Simulation summary

TiMo3S5Se3 [Cm], Sb at the Mo position (Sb_Mo) (site 3 of 3), site fraction 1/6 by rVV10 -> substitution energy E_sub 3.6 eV
HfSnPtS6, Bi at the Pt position (Bi_Pt) in a sheet, site fraction 1/4 by PET-OMat-S (machine-learned potential) -> substitution energy E_sub 1.0 eV
CaPd3Si2 [Imm2], Hf at the Ca position (Hf_Ca) (site 2 of 2), site fraction 1/6 by MACE-MPA-0 (machine-learned potential) -> substitution energy E_sub 1.3 eV
rutile SnO2, Pd at the Sn position (Pd_Sn), site fraction 1/8 by DFT (r2SCAN) -> substitution energy E_sub 4.6 eV
Pd7In [Fm-3m], Ag substituting for In, 1 in 4 by r2SCAN+SOC -> substitution energy E_sub 1.8 eV
Ti2CN [P3m1], Hf at the Ti position (Hf_Ti) (site 6 of 6), site fraction 1/24 by DFT (LDA) (remark: doubtful: it includes the strain energy of another functional's geometry) -> substitution energy E_sub 0.2 eV
gamma-MoC, Au at the Mo position (Au_Mo), site fraction 1/18 by DFT (r2SCAN) -> substitution energy E_sub 5.2 eV
Nb2MoSi2 [P4/mbm], Ta at the Mo position (Ta_Mo), site fraction 1/6 by hybrid DFT (HSE06) -> substitution energy E_sub -0.6 eV
InGa2B2As5 [R3m], Al substituting for B (site 2 of 2), 1 in 8 by DFT (LDA) (remark: doubtful: it includes the strain energy of another functional's geometry) -> substitution energy E_sub -2.0 eV
AsS2 [P21], Co at the S position (Co_S) (site 3 of 8), site fraction 1/16 by DFT (LDA) (remark: doubtful: it includes the strain energy of another functional's geometry) -> substitution energy E_sub 2.2 eV
ZrNiGe [P4/nmm], Bi at the Ge position (Bi_Ge), site fraction 1/8 by DFT-PBEsol -> substitution energy E_sub 1.8 eV
RbKAuP [Ama2], Si at the P position (Si_P), site fraction 1/8 by DFT (LDA) (remark: doubtful: it includes the strain energy of another functional's geometry) -> substitution energy E_sub 1.7 eV
LaIr3Pt2 [P6/mmm], Co at the Pt position (Co_Pt), site fraction 1/12 by r2SCAN+rVV10 -> substitution energy E_sub 1.0 eV
Ga3Al2BAs6 [P3m1], Hg at the Al position (Hg_Al) (site 1 of 2), site fraction 1/6 by mBEEF (remark: doubtful: it includes the strain energy of another functional's geometry) -> substitution energy E_sub 2.3 eV
ScAuIn5 [P4/mmm], Al at the In position (Al_In) (11-fold site), site fraction 1/20 by hybrid DFT (HSE06) -> substitution energy E_sub 0.1 eV
Ni3CuS8 [R-3], Zn at the Ni position (Zn_Ni), site fraction 1/6 by DFT (r2SCAN) (remark: doubtful) -> substitution energy E_sub -1.8 eV
Sr3Pt [P312], La substituting for Sr, 1 in 18 by hybrid DFT (HSE06) -> substitution energy E_sub 0.0 eV
Y8P3Te4Se [R-3m], Lu at the Y position (Lu_Y) (next to 3 P and 3 Te), site fraction 1/16 by optB88-vdW (remark: doubtful: it includes the strain energy of another functional's geometry) -> substitution energy E_sub 0.4 eV
TaSn4S6Se4 [P3m1], In at the Sn position (In_Sn) (site 2 of 4), site fraction 1/12 by HSE06+D3(BJ) -> substitution energy E_sub 0.9 eV
CaGe2O5 [Pbam], Mn substituting for Ca, 1 in 4 by DFT (LDA) (remark: doubtful: it includes the strain energy of another functional's geometry) -> substitution energy E_sub 4.6 eV
TaAs [I41md], Be substituting for As, 1 in 18 by PET-OMat-S (machine-learned potential) -> substitution energy E_sub 2.4 eV
rock-salt SnSe [Fm-3m], Zn at the Sn position (Zn_Sn), site fraction 1/16 by DFT-PBEsol -> substitution energy E_sub 0.4 eV
MgMn5O8 [I-4m2], Mo at the Mn position (Mo_Mn) (site 1 of 2), site fraction 1/10 by DFT-PBEsol (remark: not the ground state; doubtful: the cells may be in different spin or electronic states, so their differences needn't come from the stated change) -> substitution energy E_sub 1.3 eV
Al2PAs [P1], Si at the As position (Si_As) (site 4 of 4), site fraction 1/8 by DFT (LDA) (remark: doubtful: it includes the strain energy of another functional's geometry) -> substitution energy E_sub 2.1 eV